Task: estimate the HSE06 on r2SCAN geometries result for an O atom (bonded to 2 In and 1 Zn at 1.90 to 2.15 Å) in amorphous phase of In-Ga-Zn-O with 1:1:2 cation stoichiometry (no defects, quench #3) (remark: such values missed their lab check; a learned potential made the glass).
Answer: ¹⁷O quadrupole coupling C_Q (eQV_zz/h) 4.98 MHz

Q: What does HSE06 on r2SCAN+rVV10 geometries give for an m-Hf0.5Zr0.5O2 (-101) slab in vacuum (P21/c, 8 cation layers) (35 Å² in-plane cell with alternate Hf and Zr layers, 1 O removed and 1 NH substituted at each of the two surfaces) (remark: this method missed its lab check; sensitive to the arrangement of H; the k-mesh can miss a band edge)?
A: The bulk-referenced ionization potential (average of the two surfaces) is 7.04 eV.

Task: estimate the RPBE//rev-vdW-DF2 result for the W(110) surface reaction step Al(CH3)2(s) + WOF4(s) → Al(CH3)2F(s) + WOF3(s), with (s) denoting an adsorbed surface species (remark: this method puts whole depositions too far uphill; a bond is so stretched that an adsorbate may be little more than its pieces).
Answer: reaction energy at infinite separation of the adsorbed species -1.13 eV

Task: estimate the rev-vdW-DF2 result for CHCHCCH(a) → CHCCHC(a) + H(a) on the Cu(111) facet (remark: not checked against measurements).
Answer: reaction energy at infinite separation of the adsorbed species 1.03 eV

Q: What does HSE06 ΔSCF on r2SCAN+rVV10 geometries give for a C atom (in C2H7NSi; bonded to 3 H and N; one of 2 alike) of the adsorbed product of the step O-SiH(NMe2)2* + H → O-SiH(NMe2)* + HNMe2 (earlier: SiH(NMe2)3 binds at O-H and loses NMe2 as HNMe2) on hydroxylated α-cristobalite SiO2(101) (single silanols, 4.9 OH/nm²) (coverage 0.61 × 10¹⁴ cm⁻²) (remark: its lab check passed, but had no case like this; the product may have lower forms)?
A: The C 1s binding energy (referenced to the vacuum level of the adsorbate-free surface, calibrated to one measured line) is 291.38 eV.

Task: estimate the r2SCAN (VASP) result for Si on Sb's site at the antiphase boundary on (110) in GaSb in F-43m (charge -1).
Answer: Q_Bader(Si), site nearest the fault plane -0.1 e, d_min(Si–Ga) at the site closest to the fault plane 2.436 Å, off-site shift Δr(Si) at the site closest to the fault 0.03 Å, net atomic charge of Si from Bader analysis, far from the fault -0.1 e, minimum Si–Ga distance far from the fault plane 2.429 Å and distance of the Si atom from its ideal site in the bulk-like region far from the fault 0.01 Å

Q: What does PBE0-D3(BJ)//ωB97X-D3(BJ) give for the gas-phase dissociative ionization e⁻ + SiCl(OMe) → SiCl⁺ + OCH3 + 2 e⁻ (remark: not checked against measurements)?
A: The 0 K thermochemical limit for the reaction is 12.00 eV.

Q: What does DFT-r2SCAN give for H_i defect in amorphous In-Ga oxide, cation ratio In:Ga = 1:1 (charge state -1, H bonded to Ga (1.70 Å) and In (2.00 Å), closest O 2.48 Å away from H) (remark: a learned potential made the glass; this method's wavenumbers just missed their lab check)?
A: The highest harmonic vibrational frequency of H is 1570 cm^-1 and the Bader charge of H is -0.49 e.

Task: estimate the optB88-vdW//rev-vdW-DF2 result for the reaction 13 NiSi(s) + Ni(CO)4(g) → 7 Ni2Si(s) + 2 SiO2(s) + 4 SiC(s) (remark: this method missed its lab check, putting depositions too far uphill).
Answer: reaction energy (electronic) -12.99 eV, ΔrG at 200 °C, pi = 1 bar for every gas -11.25 eV, ΔrG at 300 °C, pi = 1 bar for every gas -10.92 eV and ΔrG at 400 °C, pi = 1 bar for every gas -10.56 eV

Task: estimate the ωB97X-D3(BJ) result for the TS of the silylation ZnCl2(g) + SiH4(g) → Zn(SiH3)Cl(g) + HCl(g) (S = 0 pathway).
Answer: breaking Zn–Cl bond length 2.39 Å, Mayer bond order of the breaking Zn–Cl bond 0.56, breaking H–Si bond length 1.92 Å, Mayer bond order of the breaking H–Si bond 0.29, interatomic distance R(Zn-Si) of the incipient bond 2.51 Å and Zn–Si Mayer bond order (forming bond) 0.64

Q: What does DFT-r2SCAN give for La on Ti's site in a stack of monoclinic ZrO2(010) between TiN(001) electrodes with 5.5 more O per nm² (in the electrode's outer plane at interface 1, at a site bonded to 5 N + 1 O, 9.2×10¹³ per cm²) (remark: one site in one model)?
A: The closest-neighbor bond length of the La atom, to O is 2.19 Å and the QTAIM atomic charge of La is 1.94 e.

Task: estimate the r2SCAN on r2SCAN+rVV10 geometries result for a surface F atom (bonded to O of the adsorbate; 1.4 Å above the adsorbate-free surface's top heavy atom) beside reacted atomic O (turned into FO (with F from the slab, on Al)) on α-Al2O3 with a fluorinated (0001) facet carrying bridging fluorine at an areal density of 15.3 nm⁻² (coverage 0.73 × 10¹⁴ cm⁻²) (remark: other products may be lower).
Answer: Bader effective charge of fluorine in the ground state -0.16 e

Task: estimate the scalar-relativistic MP2 result for the Ca + In system (two neutral atoms in free space) (lowest electronic state found, classical scattering, repulsive part of the potential, vs. center-of-mass energy) (remark: not checked against measurements).
Answer: diffusion cross section at 100 eV 4.57 Å², diffusion cross section at 300 eV 2.67 Å², diffusion cross section at 1000 eV 1.40 Å² and diffusion cross section at 3000 eV 0.701 Å²

Q: What does ωB97X-D3(BJ) give for gaseous Al2Cl6⁻ (doublet, rearranged, anion of: aluminium trichloride dimer)?
A: The Hirshfeld charge per Al atom is 0.30 e, the Hirshfeld charge per Cl atom is -0.27 e, the Hirshfeld spin population on each Al atom is 0.32 and the Hirshfeld spin population on each Cl atom is 0.06.

Task: estimate the ωB97M-V//ωB97X-D3(BJ) result for the WO2Cl + SiH3Cl abstraction channel of the gas-phase WO2Cl2 + SiH3 reaction (remark: this method missed its lab check on transition metals' reaction enthalpies; strong spin-orbit coupling is left out).
Answer: enthalpy change of the reaction at 298 K -24.6 kJ/mol, Gibbs free energy change for the reaction at 100 °C and 1 bar -31.3 kJ/mol, Gibbs free energy change for the reaction at 200 °C and 1 bar -32.7 kJ/mol, Gibbs free energy change for the reaction at 300 °C and 1 bar -34.1 kJ/mol and Gibbs free energy change for the reaction at 400 °C and 1 bar -35.3 kJ/mol

Task: estimate the DFT (LDA) result for a two-dimensional GeS monolayer with the SnS-type lattice (zigzag-direction strain of +2%, laterally clamped, geometry optimization from a polar state) (remark: not checked against measurements).
Answer: calculated E_gap 1.4 eV

Q: What does rev-vdW-DF2//r2SCAN+rVV10 give for the etch step CH3F(g) → CH3 (on 1 N) + F (on 1 Al) (CH3F breaking its C-F bond) on (10-10) face of AlN with no preadsorbed species (in-plane cell area of 0.93 nm²) (remark: not checked against measurements)?
A: The intrinsic activation barrier (referenced to the adsorbed reactants) is 0.78 eV, the TS energy relative to isolated reactants is -0.06 eV and the reverse barrier height is 3.51 eV.

Q: What does PBE0-D3(BJ)/SMD//B3LYP-D4 with no outer waters give for the aqueous conversion of [Al(C6H16NO3)(OH)(H2O)4]³⁺ (octahedral, singlet, ligand bound by 1 alcohol OH, protonated at alcohol O ×2, amine N and coordinated alcohol O) to [Al(C6H15NO3)(H2O)5]³⁺ (octahedral, singlet, ligand bound by 1 alcohol O, protonated at alcohol O ×2 and amine N) (balanced by liquid water; ligand, in any protonation state: triethanolamine) (remark: not checked against measurements)?
A: The ΔG° at 25 °C is 18.8 kJ/mol.

Q: What does B2GP-PLYP-D3(BJ)//ωB97X-D3(BJ) give for the process ZrCl3(OCH2CF3)(g) + e⁻ → ZrCl3(g) + OCH2CF3⁺(g, rearranged) + 2e⁻ (remark: not checked against measurements)?
A: The 0 K thermochemical limit for the reaction is 12.91 eV.

Task: estimate the DFT-r2SCAN result for the Σ5 (430)/(100)[001] asymmetric tilt grain boundary in CsCl-type IrAl.
Answer: distance from the centre of the largest interstitial void to the nearest atomic nucleus 2.19 Å

Task: estimate the r2SCAN+rVV10 result for perovskite BaTiO3 with 2 La for Ba and 1 Ba vacancy in 8 formula units (lowest arrangement found, stress-free, space group Cm, pseudocubic axes a ≤ b ≤ c) (remark: not checked against measurements; functionals disagree on how polar it is; the cell is polar, so this may be a frozen ferroelectric's response; includes local shifts around the defects).
Answer: formal-charge ionic polarization 16.7 μC cm⁻²

Task: estimate the RPBE//rev-vdW-DF2 result for the reaction CH2C(CH)CH2* → CH2C(C)CH2* + H* on Al-terminated RuAl(100) (remark: the barrier may be too low, as DFT didn't follow the whole path).
Answer: activation barrier relative to the adsorbed reactant 1.43 eV

Task: estimate the optB88-vdW//rev-vdW-DF2 result for the reaction Ru(EtCp)(dmpd)(g) + 2 CH3OH(g) → Ru(s) + 7 C2H4(g) + 2 CO(g) (dmpd: 2,4-dimethylpentadienyl) (remark: this method missed its lab check, putting depositions too far uphill).
Answer: reaction energy (electronic) 5.08 eV, ΔrG at 200 °C, pi = 1 bar for every gas -0.24 eV, ΔrG at 300 °C, pi = 1 bar for every gas -1.22 eV and ΔrG at 400 °C, pi = 1 bar for every gas -2.19 eV

Q: What does r2SCAN-D4//ωB97X-D3(BJ) give for the gas-phase dissociation RhCp(N2) → Rh(N2) + Cp (remark: not checked against measurements; a ground state's spin is unsure)?
A: The ΔE_diss(0 K) is 3.30 eV.

Task: estimate the transition-state theory on PBE0-D3(BJ) with Lindemann falloff result for the gas-phase reaction Cu(Me-amd) → CuH + CH3NC(CH3)NCH2 (Me-amd: N,N'-dimethylacetamidinate) (remark: the same calculation in ωB97M-V missed its lab check on main-group rates; the saddle lies below the separated products).
Answer: log k upper limit (base 10, k in s⁻¹) at 300 °C and 100 Pa N2 2.1

Task: estimate the ωB97X-D3(BJ) result for gaseous Ru(C2H5)(C6H6)I.
Answer: electric dipole moment 6.75 D

Task: estimate the RPA+rSE@PBEsol//r2SCAN+rVV10 result for AlCl3(ads) on surface-fluorinated wurtzite-structure ZnO(10-10) with 11.9 F per 100 Å² (0.75 intact molecules per nm²) (remark: not checked against measurements; counts from the monomer, though the vapour can be largely dimers; the surface is metastable, as it has a lower form; at best metastable, as a reacted form is lower in r2SCAN+rVV10; a bond of the surface opens).
Answer: energy of adsorption, negative when adsorption is favorable -2.22 eV

Task: estimate the HSE06-D3(BJ)//r2SCAN+rVV10 result for the reaction N-H* + SiMe2(tBu)(NMe2) → N-SiMe2(tBu)* + HNMe2 (SiMe2(tBu)(NMe2) = (tert-butyl)(dimethylamino)dimethylsilane) on a-Si3N4 with 4.3 NH2/nm² and 4.3 NH/nm² (supercell area of 1.16 nm²) (remark: not checked against measurements; its edge-sharing tetrahedra may be unusually reactive; one patch of a glass that a learned potential made; the slab has a lower form).
Answer: final-state energy with products adsorbed, relative to reactants at infinite separation -1.10 eV, reaction energy including product desorption, relative to the separated reactants -0.73 eV and ΔE_des (gaseous product) 0.37 eV

Q: What does rev-vdW-DF2 on r2SCAN+rVV10 geometries give for single K atom on suspended monolayer h-BN with a six-atom nanopore (one ring missing) (remark: not checked against measurements; the saddle is unconfirmed; leaving the opening costs more)?
A: The energy barrier for passing through the monolayer from the landing site is 0.00 eV.

Q: What does B2GP-PLYP-D3(BJ)//ωB97X-D3(BJ) give for the gas-phase ion-pair formation e⁻ + BCl3(NH3) → BCl2(NH3)⁺ + Cl⁻ + e⁻ (remark: not checked against measurements)?
A: The 0 K thermochemical limit for the reaction is 6.94 eV.

Q: What does LAK give for Re7B3 in P63mc (r2SCAN structure)?
A: The ballistic-limit conductance per cross-sectional area, current crossing the (0001) plane is 0.499 ×10¹⁵ S/m², the ballistic-limit conductance per cross-sectional area, current crossing the (10-10) plane is 0.441 ×10¹⁵ S/m², the ballistic-limit conductance per cross-sectional area, current crossing the (11-20) plane is 0.437 ×10¹⁵ S/m² and the ballistic-limit conductance per cross-sectional area, current crossing the (10-11) plane is 0.486 ×10¹⁵ S/m².

Q: What does r2SCAN + T-matrix and Boltzmann transport give for Fe on Ga's site in wurtzite GaN in P63mc (charge +1, 4 unpaired electrons, no free-carrier scattering, 1e20 defects/cm³, averaged over directions) (remark: this method missed its lab check on dopants that give free carriers; the defect's scattering is probably a little low; leaves out scattering by the defect's spin or reorientation; sensitive to a small gap between the defect's levels)?
A: The 300 K lattice thermal conductivity with phonon MFPs boundary-limited to 20 nm is 17.9 W/(m K), the 300 K lattice thermal conductivity with phonon MFPs boundary-limited to 100 nm is 42.0 W/(m K) and the 300 K lattice thermal conductivity with phonon MFPs boundary-limited to 1000 nm is 80.6 W/(m K).